Q: What does r²SCAN with spin–orbit coupling give for cubic FeGeMnRu (F4̄3m)?
A: The anisotropy constant K is 0.59 MJ/m³ and the magnetic anisotropy energy (MAE) is 0.094 meV per magnetic atom.

Q: What does r²SCAN with spin–orbit coupling give for C28H20Fe2N4O20Sr (P-1)?
A: The anisotropy constant K is 0.021 MJ/m³ and the magnetic anisotropy energy (MAE) is 0.051 meV per magnetic atom.

Task: estimate the r²SCAN with spin–orbit coupling result for MnNi2Zn2 (C2/m).
Answer: anisotropy constant K 0.044 MJ/m³, magnetic anisotropy energy (MAE) 0.017 meV per magnetic atom, magnetocrystalline anisotropy field μ₀H_A 0.14 T, magnetic hardness parameter κ 0.29 and upper bound on (BH)_max 73 kJ/m³

Task: estimate the r²SCAN with spin–orbit coupling result for ScZrCoNi (F-43m).
Answer: anisotropy constant K -0.11 MJ/m³ and magnetic anisotropy energy (MAE) -0.021 meV per magnetic atom

Task: estimate the r²SCAN with spin–orbit coupling result for tetragonal CeCrO₆Ti (P4₂nm).
Answer: anisotropy constant K 0.086 MJ/m³, magnetic anisotropy energy (MAE) 0.056 meV per magnetic atom, magnetocrystalline anisotropy field μ₀H_A 0.98 T, magnetic hardness parameter κ 1.48 and upper bound on (BH)_max 10 kJ/m³

Q: What does r²SCAN with spin–orbit coupling give for monoclinic Cl₂F₂In₂V (C2/m)?
A: The anisotropy constant K is 0.0089 MJ/m³ and the magnetic anisotropy energy (MAE) is 0.0083 meV per magnetic atom.

Task: estimate the r²SCAN with spin–orbit coupling result for tetragonal Al₈Fe₄Ti (I4/mmm).
Answer: anisotropy constant K -0.27 MJ/m³ and magnetic anisotropy energy (MAE) -0.076 meV per magnetic atom

Task: estimate the r²SCAN with spin–orbit coupling result for monoclinic K₂Mn₂C₁₂O₁₂·2H₂O (P2₁/c).
Answer: anisotropy constant K 0.0081 MJ/m³ and magnetic anisotropy energy (MAE) 0.0094 meV per magnetic atom

Q: What does r²SCAN with spin–orbit coupling give for tetragonal Al₂CuFePt₂Ti₂ (P4̄m2)?
A: The anisotropy constant K is -0.22 MJ/m³ and the magnetic anisotropy energy (MAE) is -0.16 meV per magnetic atom.

Q: What does r²SCAN with spin–orbit coupling give for tetragonal Al₂Fe₅W (I4/mmm)?
A: The anisotropy constant K is 0.74 MJ/m³ and the magnetic anisotropy energy (MAE) is 0.094 meV per magnetic atom.

Q: What does r²SCAN with spin–orbit coupling give for tetragonal Co₂MnW (P4/mmm)?
A: The anisotropy constant K is 7.61 MJ/m³, the magnetic anisotropy energy (MAE) is 0.81 meV per magnetic atom, the magnetocrystalline anisotropy field μ₀H_A is 12 T, the magnetic hardness parameter κ is 2.02 and the upper bound on (BH)_max is 466 kJ/m³.